* protolytic elimination of HCl from WO2Cl2 + HBr to form WO2BrCl in the gas phase: ωB97X-D3(BJ) r_W–Br (new bond in product 1) 2.39 Å, W–Br Mayer bond order in the first product (new bond) 1.09, Hirshfeld stockholder charge on the first product's tungsten atom 0.75 e, new H–Cl bond length in the second product 1.28 Å, MBO(H–Cl) for the new bond in the second product 0.99